MACE-MPA-0 (machine-learned potential) run on MoWTe4 (P-6m2), neutral Te-site vacancy (VTe) (next to 3 Mo), 24-atom cell, chemical potentials of the pure elements (remark: doubtful: it includes the strain energy of another functional's geometry) finished: ΔEf = 2.23 eV
MACE-MPA-0+D3(BJ) (machine-learned potential) run on MoWS3Te (P3m1), neutral S-on-Mo antisite (SMo) (site 1 of 2), 36-atom cell, chemical potentials of the pure elements finished: ΔEf = 5.24 eV
PBE+D3(BJ) run on In4Te2SeS (P3m1), neutral S-site vacancy (VS), 32-atom cell, chemical potentials of the pure elements (remark: doubtful) finished: ΔEf = 2.63 eV
DFT-PBEsol run on CoAgO2 (R-3m), neutral O-site vacancy (VO), 28-atom cell, chemical potentials of the pure elements finished: ΔEf = 3.05 eV
MACE-MPA-0 (machine-learned potential) run on Mg3H2Cl4 (I4/mmm), neutral Mg-site vacancy (VMg) (4-fold site), 36-atom cell, chemical potentials of the pure elements finished: ΔEf = 2.15 eV
DFT-PBE run on Ta5Zr2C7 (P-1), neutral Zr-on-Ta antisite (ZrTa) (site 3 of 3), 28-atom cell, chemical potentials of the pure elements (remark: doubtful: it includes the strain energy of another functional's geometry) finished: ΔEf = -0.40 eV
AM05 run on Al8NiCuMo2 (P4/mmm), neutral Ni-on-Mo antisite (NiMo) (next to 8 Al and 2 Cu), 24-atom cell, chemical potentials of the pure elements (remark: doubtful: it includes the strain energy of another functional's geometry) finished: ΔEf = 0.65 eV
PET-OMat-S (machine-learned potential) run on Ge5Si (R3), neutral Ge vacancy (site 5 of 6), 24-atom cell, Si-rich finished: ΔEf = 2.54 eV